Calculated properties

DFT-HSE06 run on TlY(CO3)2 [C2/c] finished: calculated energy gap = 5.71 eV
DFT-r2SCAN run on Cu2MnGaSe4 [I-4, tetragonal] finished: elastic constant C16 = 0.6 GPa
r²SCAN+U run on KSr2NpCl8 [P2/m, monoclinic] finished: Np magnetic moment = 3.71 Bohr magnetons
DFT-r2SCAN run on HoRu3B2 [P6/mmm] finished: elastic constant C11 = 379 GPa, elastic constant C12 = 194 GPa, elastic constant C13 = 148 GPa, elastic constant C33 = 423 GPa, elastic constant C44 = 123 GPa
DFT-r2SCAN run on Mg5Rh6Si [Cmmm, orthorhombic] finished: elastic constant C11 = 250 GPa, elastic constant C12 = 84.8 GPa, elastic constant C13 = 92.6 GPa, elastic constant C22 = 252 GPa, elastic constant C23 = 95.1 GPa, elastic constant C33 = 232 GPa
DFT-r2SCAN run on Ti3SnO [Pm-3m, cubic] finished: G-modulus = 75.6 GPa, modulus of elasticity in tension = 191 GPa, lateral contraction ratio ν = 0.27, density ρ = 6.21 g cm⁻³, B = 136 GPa, elastic anisotropy index Aᵁ = 0.00
DFT-r2SCAN run on Ca2CuGa3 [Pmm2, orthorhombic] finished: density of states at the Fermi level = 0.40 per eV per atom
DFT-r2SCAN run on Zr6PtIn2 [P-62m, hexagonal] finished: ρλ figure of merit along the worst transport axis = 34.5 ×10⁻¹⁶ Ω m²
DFT-r2SCAN run on CaCo5Ge3 [Cmcm, orthorhombic] finished: Co–Ge nearest-neighbor distance = 2.27 Å, minimum Co–Co interatomic distance = 2.36 Å, Ca–Ge nearest-neighbor distance = 3.03 Å
DFT-r2SCAN run on TlPd2S3 [R-3m, rhombohedral] finished: effective mass of conduction electrons within the a–b plane = 0.40 m0, electron effective mass along c = 0.80 m0
DFT-r2SCAN run on Pd8Zn2Bi [C2/m, monoclinic] finished: volume = 15.5 Å³/atom
DFT-r2SCAN run on Ti3InN [Cmmm, orthorhombic] finished: plasma frequency = 2.65 eV, rms band velocity at the Fermi level = 2.51 ×10⁵ m/s, ρ·λ = 19.2 ×10⁻¹⁶ Ω m², plasma frequency along the direction where it is lowest = 1.97 eV, maximum plasma frequency = 3.53 eV, ρλ along the most favorable axis = 11.5 ×10⁻¹⁶ Ω m²
DFT-r2SCAN run on SrLa(BO3)2 [C2/c] finished: density of states at the Fermi level = 0.22 per eV per atom
DFT-r2SCAN run on Ba3Ac2PuN6 [C2/m] finished: ΔE_hull = 34 meV atom⁻¹, cohesive energy per atom = 4.77 eV per atom, density ρ = 8.20 g cm⁻³, heat of formation with spin-orbit effects included = -1.046 eV per atom
DFT-r2SCAN run on Rb2Au3Tl [Pmma, orthorhombic] finished: density of states at the Fermi level = 0.092 per eV per atom
DFT-HSE06 run on Cs2AsOF5 [I4mm, tetragonal] finished: calculated energy gap = 5.42 eV